Simulation summary

We ran HSE on an In_Pt center in fluorite-type PtSn2 (space group No. 225) (1-in-8 replacement) (remark: doubtful) and found that its mean density of states in a window of roughly ±0.4 eV centred on EF is 0.396 states/eV per atom.
We ran LAK on an In_Sn center (5-fold site) in CaRhIrSn2 (space group No. 129) (doped with 25% indium) and found that its mean density of states in a window of roughly ±0.4 eV centred on EF is 0.451 states/eV per atom.
We ran r2SCAN+rVV10 on Mn substituting for Fe (next to 4 B, 8 Co, 1 Fe and 2 Ni) in Fe3Co4NiB4 (space group Cmm2) (1 in 9) and found that its mean density of states in a window of roughly ±0.4 eV centred on EF is 0.536 states/eV per atom, its spin polarisation in the vicinity of the Fermi level is -50.35 %, its total magnetic moment per cell is 39.05 μ_B and its largest local magnetic moment (spin contribution) is 2.907 μ_B.
When a Rh_Si center in tantalum disilicide (space group No. 151) (1-in-18 replacement) is calculated with HISS+SOC, the mean density of states in a window of roughly ±0.4 eV centred on EF is 0.264 states/eV per atom.
We ran GGA-PBEsol on Ni12P5 (space group No. 2) and found that its mean density of states in a window of roughly ±0.4 eV centred on EF is 0.551 states/eV per atom.
We ran r2SCAN+rVV10 on Ru2CoCu4Al (space group No. 160) and found that its mean density of states in a window of roughly ±0.4 eV centred on EF is 0.538 states/eV per atom, its spin polarisation in the vicinity of the Fermi level is -6.49 % and its largest local magnetic moment (spin contribution) is 2.102 μ_B.
When a neutral v_Se center (6-fold site) in a sheet of Sb3Se4 (28-atom host supercell) is calculated with r²SCAN (remark: doubtful: the average over energy may be far from the value at the Fermi level itself, and can even change the other way), the mean density of states in a window of roughly ±0.4 eV centred on EF is 0.190 states/eV per atom.
We ran r²SCAN on MnGa3 (space group No. 136) and found that its mean density of states in a window of roughly ±0.4 eV centred on EF is 0.175 states/eV per atom, its spin polarisation in the vicinity of the Fermi level is -1.33 % and its largest local magnetic moment (spin contribution) is 1.185 μ_B.